First-principles data

In2PdLaSi [#44] | DFT (PBEsol) (remark: without LO-TO splitting) | top optical phonon: 327 cm-1
aluminium nitride | DFT (r2SCAN) | lattice constant a: 3.105 Å | lattice constant c: 4.975 Å | density: 3.277 g/cm³ | mean distance to the nearest neighbour: 1.887 Å | shortest distance from Al to another atom: 1.887 Å; vs measured: a = 3.11, c = 4.98 Å (2H), density 3.26 g/cm³ (hexagonal, theoretical)
Ag2Mg2Ca [#139], (100) biaxial strain, ε = -1% | DFT (r2SCAN) | lattice constant c: 12.44 Å | density: 4.373 g/cm³ | mean distance to the nearest neighbour: 2.857 Å | shortest distance from Ag to its first shell of neighbours: 2.694 Å | longest distance from Ag to its first shell of neighbours: 2.788 Å
Pb2ScNaO6 [#146], (10-10) biaxial strain, ε = +0.5% | DFT (r2SCAN) | volume: 13.4 Å³/atom
SnLiN [#186], same cell size and shape as LiGeN | mBEEF | calculated band gap: 0.47 eV
AlZnBO4 [#82] | DFT (PBEsol) | volume: 10.1 Å³/atom
Ba2AlNbO6 [Fm-3m], on the lattice of Ba2AlBiO6 | DFT (PBEsol) (remark: without LO-TO splitting) | top optical phonon: 695 cm-1
Ge3Se4O2 [P1] | hybrid DFT (HSE06) | calculated smallest direct gap: 2.493 eV
ZnPtBa [#194] | DFT (r2SCAN) | volume: 26.1 Å³/atom
Cu4Ca2Te3Se [#8] | HISS | mean electron mass: 0.22 m_e
Sc4Ti4SiGe3 [I4mm] | PET-OMat-S (machine-learned potential) | energy of formation: -0.71 eV/atom
strontium orthoplumbate [#139] | DFT (r2SCAN) | mean electron mass: 0.41 m_e